Simulation summary

MnCl2(10-14), reaction Mn* + Cl* + HCOOH(g) → Mn(HCOO)* + HCl(g) at a top Mn atom (originally bonded to 5 Cl), 1.58 nm² cell; HSE06-D3(BJ)//r2SCAN+rVV10 (remark: not checked against measurements); reaction energy of the ligand's uptake: 0.25 eV
zirconium diboride (ZrB<sub>2</sub>) in P6/mmm, #191, interstitial cadmium (Cd<sub>i</sub>); PBEsol on r2SCAN geometries (remark: not checked against measurements; may not be converged with the cell's size; it pushes an atom of B off its site); solution energy (against bulk Cd): 10.80 eV
diamond cubic silicon in Fd-3m, #227, zinc-zinc pair (Zn<sub>Si</sub>–Zn<sub>Si</sub>), N↑ − N↓ equivalent to 2 μB at q = 0 and 1 μB at q = -1; DD-r2SCAN (remark: the spin is unsure); mass-weighted displacement ΔQ between the charge states (0/-1): 0.94 amu^½ Å; largest displacement of an atom between the charge states (0/-1): 0.05 Å
4H-silicon carbide, boron-chlorine pair (B<sub>C</sub>–Cl<sub>C</sub>), 4H, charge state +1, S = 1/2, hexagonal and quasi-cubic C sites, approximately Cs symmetry; PBEsol on HSE06 geometries; net spin on all the B atoms: 0.00 electrons; net spin on all the C atoms: 0.31 electrons; net spin on all the Cl atoms: 0.02 electrons; net spin on all the Si atoms: 0.67 electrons
rutile stannic oxide, gallium-nitrogen pair (Ga<sub>Sn</sub>–N<sub>O</sub>), charge -1, spin 1/2, about C2v symmetry, nucleus: O with 3 Sn at 2.06 to 2.08 Å, 2.97 Å from the atom with the most spin, mean of 4 alike; r2SCAN on HSE06 geometries (remark: in a test radical the isotropic part was over 25% off the all-electron value); isotropic ¹⁷O hyperfine coupling a: -2.65 MHz; axial ¹⁷O hyperfine coupling b (A∥ = a + 2b): -2.38 MHz
alpha-quartz silicon dioxide in P3<sub>2</sub>21, #154, gallium-copper pair (Ga<sub>Si</sub>–Cu<sub>i</sub>), charge -1, spin 1/2, about C1 symmetry, nucleus: O with 2 Si at 1.60 to 1.72 Å and 1 Cu at 2.29 Å, 2.29 Å from the atom with the most spin; HSE (remark: this charge is never the stable one); principal ¹⁷O hyperfine value (smallest in size): -165 MHz; principal ¹⁷O hyperfine value (middle in size): -167 MHz; principal ¹⁷O hyperfine value (largest in size): -230 MHz; core-polarization part of the isotropic ¹⁷O hyperfine coupling: 14.8 MHz
amorphous In-Zn mixed oxide with a molar In-to-Zn ratio of 5:1, O atom (bonded to 1 In and 3 Zn; 3.18 Å from the defect) at interstitial H (charge -1; as a hydroxyl; nearest metals Zn at 2.4 Å, Zn at 2.4 Å, Zn at 2.5 Å, In at 2.5 Å and In at 3.1 Å); LAK on r2SCAN geometries (remark: such values missed their lab check; a learned potential made the glass; metals trap two of the electrons, and in HSE06 such forms are almost never as stable as charge +1; includes a lasting rearrangement of the glass); quadrupole coupling C_Q of ¹⁷O: -1.60 MHz
the gas-phase dissociative ionization e⁻ + La(NH2)(OiPr)2 → La(NH2)(OiPr) + OiPr⁺ (rearranged) + 2 e⁻; PBE0-D3(BJ)//ωB97X-D3(BJ) (remark: not checked against measurements); thermochemical threshold energy at 0 K: 10.20 eV
alpha-Al2O3 in R-3c, Hf on Al's site next to a vacancy of O, charge 0, spin 1/2, about C1 symmetry, nucleus: Al with 5 O at 1.88 to 2.02 Å, 2.91 Å from the atom with the most spin; r2SCAN on HSE06 geometries; quadrupole coupling eQVzz/h of ²⁷Al: -6.39 MHz; net spin on the atom (in its Voronoi cell): 0.105 electrons
monoclinic zirconium dioxide in P2<sub>1</sub>/c, #14, chlorine-silicon pair (Cl<sub>O</sub>–Si<sub>Zr</sub>), charge 0, spin 1/2, on the O site with 3 Zr at a mean 2.09 Å, about C1 symmetry, nucleus: Cl with 1 Si at 2.35 Å, 2 Zr at 2.54 Å and 1 O at 2.70 Å, part of the defect, 2.54 Å from the atom with the most spin; r2SCAN on HSE06 geometries (remark: this charge is never the stable one; the isotropic part lacks core polarization; in a test radical the isotropic part was over 25% off the all-electron value); isotropic ³⁵Cl hyperfine coupling a: 0.89 MHz; axial ³⁵Cl hyperfine coupling b (A∥ = a + 2b): 0.58 MHz
bare Ir(111), band of the bend of IrH bonded to 9 Ir (the lower in wavenumber of 2 such; one mode per cell) at the reacting site after the step GeH4 → GeH3* + H*, 1.0 nm² cell; r2SCAN+rVV10 (remark: not checked against measurements; the product may have lower forms); infrared intensity (per cell, field normal to the surface): 0.0 km/mol
O-site vacancy in amorphous quaternary Ga–Sn–Zn–O, Ga:Sn:Zn = 1:2:4; r²SCAN (remark: a learned potential made the glass; not checked against measurements; the RPA puts such levels lower in energy; some of its traps are shallow in r2SCAN, and may ionise in a larger cell); standard deviation over sites of the transition level (+2/0): 0.53 eV; standard deviation over sites of the transition level (+2/0, after any downhill hop at each charge): 0.42 eV; standard deviation over sites of the transition level (+2/0, with both charges kept at one site): 0.28 eV
monoclinic hafnia, magnesium-vacancy pair (Mg<sub>Hf</sub>–V<sub>O</sub>), 3-fold Hf-coordinated O site, mean distance 2.08 Å, total magnetic moment 1 μB for q = -1 and 0 μB for q = -2, metastable configuration for q = -2; HISS (remark: such barriers missed their lab check, and real ones can be far lower); classical capture barrier from the configuration-coordinate curves (electron capture at charge -1): 0.01 eV; Marcus capture barrier (electron capture at charge -1): 0.02 eV
amorphous In-Ga-Zn oxide (In:Ga:Zn = 1:1:2), H on metal at an O vacancy holding one H (charge +1); HSE06 on r2SCAN geometries (remark: such values missed their lab check, which had only other elements; a learned potential made the glass; some sites include a lasting rearrangement of the glass); size of the quadrupole coupling C_Q of ²H (mean over 24 sites): 0.057 MHz; size of the quadrupole coupling C_Q of ²H (lowest of 24 sites): 0.034 MHz; size of the quadrupole coupling C_Q of ²H (highest of 24 sites): 0.085 MHz; scatter (1σ) of the size of the quadrupole coupling C_Q of ²H (over 24 sites): 0.014 MHz; size of the quadrupole coupling C_Q of ²H (mean over the 5 sites where it's bonded to 1 Ga and 1 Zn): 0.069 MHz; size of the quadrupole coupling C_Q of ²H (mean over the 6 sites where it's bonded to 1 In and 1 Zn): 0.045 MHz
TaC in Fm-3m, Be migration by the vacancy mechanism, on C's site, paired with a vacancy of C; r²SCAN; Bader charge of Be (in the lowest state): 0.24 e; magnetic moment of Be (in the lowest state): 0 μB; relaxation volume (in the lowest state): 1.9 Å³; shortest Be-Ta distance (in the lowest state): 2.24 Å
bare AlAs (110) surface, reaction SbH3(g) → SbH2* + H* (dissociative adsorption; SbH2 goes to the Al atom and H to the As atom) at two bonded surface atoms (bare Al and bare As), 1.36 nm² supercell; r2SCAN+rVV10; Sb-Al distance at the transition state (a bond that the reaction forms): 2.79 Å; H-As distance at the transition state (a bond that the reaction forms): 1.80 Å; Sb-H distance at the transition state (a bond that the reaction breaks): 2.29 Å; lower bound on the transition state's imaginary frequency: 399 cm-1
amorphous Ga-Zn mixed oxide with a molar Ga-to-Zn ratio of 2:1, O atom (bonded to 2 Ga and 1 Zn; 2.67 Å from the defect) at an O vacancy holding two H (charge +2; as one H on metal and a hydroxyl; the missing O was bonded to 2 Ga and 1 Zn; nearest metals Ga at 1.8 Å, Ga at 1.9 Å, Zn at 3.2 Å, Ga at 3.4 Å and Ga at 3.5 Å); r²SCAN (remark: such values missed their lab check; a learned potential made the glass); quadrupole coupling C_Q of ¹⁷O: 5.07 MHz; field-gradient asymmetry η: 0.01
(Si,Ce)-codoped HfO<sub>2</sub> in the non-polar Pbcn phase, with Si on 3.12% and Ce on 3.12% of cation sites, σ = 0, single SQS configuration, Hf<sub>30</sub>SiCeO<sub>64</sub>; r2SCAN+rVV10; mean Bader charge of Si: 3.30 e; mean Bader charge of Hf: 2.74 e; mean Bader charge of Ce: 2.43 e; mean Bader charge of O: -1.37 e
C on O's site near the interface of amorphous SiO2 on amorphous InGaZnO4, 4.0 Å into the amorphous InGaZnO4 from interface 1; HISS (remark: one site in one model; the glass itself may hold the carrier; includes a wider rearrangement of the stack; an unsure charge correction; the same calculation in HSE06 missed its lab check); transition level above valence band of amorphous InGaZnO4 (+6/+4): 3.18 eV
reaction (EtCp)* → cyclo[C(CHCH3)CHCHCHCH]* + H* on Co/Si-terminated CoSi2(110); RPBE//rev-vdW-DF2 (remark: not checked against measurements); reaction energy (each species adsorbed separately): 0.20 eV
Gd_Hf–V_O pair at the 180° domain wall lying in the (100) plane of the polar o-phase (Pca2₁) of Hf<sub>0.5</sub>Zr<sub>0.5</sub>O<sub>2</sub>, tetragonal-reversing, in-register wall, planar cation ordering alternating along c, q=+1, defect at (0, 0, 0) and (0.25, -0.25, 0.25) in non-polar parent coordinates, O(3-fold) site, wall area per defect 51 Å², cross-plane O path for wall motion; LDA on r2SCAN+rVV10 geometries (remark: not checked against measurements; the wall slides freely from some places; a well on the path isn't counted; uncorrected for its images' field, which can attract the wall); highest overall climb for the wall to pass the defect (easier direction): 1.362 eV; highest overall climb for the wall to pass the defect (harder direction): 1.381 eV
bare β-Si3N4(0001), C atom (bonded to 3 H and C; 2.0 Å above the adsorbate-free surface's top heavy atom; one of 7 alike) of intact adsorbed Ti(OiPr)4, coverage 0.67 per nm²; r2SCAN ΔSCF on r2SCAN+rVV10 geometries (remark: not checked against measurements; the surface is metastable, as it has a lower form); core-level C 1s binding-energy shift (relative to C bonded to 3 H and C in gaseous Ti(OiPr)4): 0.37 eV; initial-state part of the C 1s shift (relative to C bonded to 3 H and C in gaseous Ti(OiPr)4): 1.68 eV; final-state (screening) part of the C 1s shift (relative to C bonded to 3 H and C in gaseous Ti(OiPr)4): -1.31 eV
aqueous cleavage of the Si-Cl bond of Si(SiH3)3-Cl (a cluster model of silicon after a halogen's etch) by HO2⁻ (keeping its O-O bond), 3 additional explicit water molecules, 1 M etchant, associative mechanism; PBE0-D3(BJ)/SMD//B3LYP-D4 (remark: this method missed its lab check); Gibbs energy of the intermediate relative to the separated reactants (adduct, 25 °C): -47.9 kJ/mol
elementary step AlClI<sub>2</sub>* + * → AlI<sub>2</sub>* + Cl* on NiAl(100) with Al termination; harmonic transition-state theory on optB88-vdW//rev-vdW-DF2 (remark: the same calculation in rev-vdW-DF2 missed its lab check on barriers); log10 of the forward rate constant in s⁻¹ (200 °C): 10.1; log10 of the forward rate constant in s⁻¹ (300 °C): 10.6; log10 of the forward rate constant in s⁻¹ (400 °C): 11.0; log10 of the reaction probability per collision from the gas (300 °C): 0.0
tetragonal (P42/nmc) phase of Hf<sub>0.5</sub>Zr<sub>0.5</sub>O<sub>2</sub> doped with Ag on 6.25% of cation sites, with 4.69% of the O sites vacant for charge compensation, σ = 0, single SQS configuration, Hf<sub>15</sub>Zr<sub>15</sub>Ag<sub>2</sub>O<sub>61</sub>; r2SCAN+rVV10 (remark: the tetragonal cell is distorted, and is tetragonal only on average); effective coordination number of Ag: 5.6; mean bond length of Ag: 2.437 Å; effective coordination number of Hf: 6.5; mean bond length of Hf: 2.124 Å; effective coordination number of Zr: 6.6; mean bond length of Zr: 2.148 Å
wurtzite gallium(III) nitride in P6<sub>3</sub>mc, #186, cadmium-cadmium pair (Cd<sub>Ga</sub>–Cd<sub>Ga</sub>), N↑ − N↓ equivalent to 1 μB at q = -1 and 0 μB at q = -2; r²SCAN (remark: the pair isn't bound at some charges; this method missed its lab check); transition level above valence band (-1/-2): 0.98 eV; transition level below conduction band (-1/-2): 1.39 eV
S at the coincidence interface of Mo(110) with two sheets of graphene, area per solute 1.12 nm², commensurate at 16:22 surface cells, twist angle of 6.2°, in-plane strains of -0.1% and -2.6% in the graphene; rev-vdW-DF2 (remark: not checked against measurements; an idealized interface, with no sites tried inside the graphene); segregation energy from a substitutional site in bulk Mo (negative if bound) (most stable site): -2.35 eV
bond-breaking step CH<sub>3</sub>CH<sub>2</sub>I* → CH<sub>3</sub>CHI* + H* on chlorine-precovered ruthenium (0001), 5.9 Cl nm⁻², surface cell area 1.02 nm²; rev-vdW-DF2 (remark: this method missed its lab check on clean surfaces' barriers; the barrier may be too high, as the path starts above the reactants' lowest state; the clean surface's value is doubtful); energy of the transition state less that on the clean surface, both relative to the gas: 1.09 eV
amorphous Ga-Zn oxide (Ga:Zn = 1:1), O atom (bonded to 2 Ga and 1 Zn; 3.09 Å from the defect) at an O vacancy holding one H (charge +1; as H on metal; the missing O was bonded to 1 Ga and 3 Zn; nearest metals Zn at 1.9 Å, Zn at 1.9 Å, Ga at 2.0 Å, Zn at 2.4 Å and Zn at 3.7 Å); HSE06 on r2SCAN geometries (remark: such values missed their lab check; a learned potential made the glass); quadrupole coupling C_Q of ¹⁷O: 6.55 MHz
beta-gallium(III) oxide, calcium-chlorine pair (Ca<sub>Ga</sub>–Cl<sub>O</sub>), charge +1, spin 1/2, on the O site with 3 Ga at a mean 1.91 Å and the Ga site with 6 O at a mean 2.00 Å, about C1 symmetry, nucleus: O with 3 Ga at 1.86 to 1.96 Å, 2.71 Å from the atom with the most spin; HSE; principal ¹⁷O hyperfine value (smallest in size): -1.05 MHz; principal ¹⁷O hyperfine value (middle in size): -1.38 MHz; principal ¹⁷O hyperfine value (largest in size): -27.4 MHz; core-polarization part of the isotropic ¹⁷O hyperfine coupling: 7.01 MHz
gallium(III) arsenide (GaAs) in F-43m, #216, Se substituting for As at the Ga core of a 30° Shockley partial, Burgers vector 1/6⟨112⟩, line along ⟨110⟩, glide plane (111), core structure: glide set, with its core atoms paired along the line, one defect per 16.0 Å of line; dielectric-dependent r2SCAN hybrid on r2SCAN geometries (remark: the same calculation in r2SCAN missed its lab check in Si; includes the potential of a charged line, which depends on the cell); binding energy to the dislocation (positive if they attract, charge +1): 0.36 eV
amorphous form of HfOF<sub>2</sub>, reaction Hf(TMEDA)* + 4 F* → Hf vacancy + HfF4(TMEDA)(g) (TMEDA = tetramethylethylenediamine) at a top Hf atom (originally bonded to 6 F), 1.39 nm² surface cell; rev-vdW-DF2//r2SCAN+rVV10 (remark: not checked against measurements; one site of one small amorphous model); desorption energy of the etch product: 2.27 eV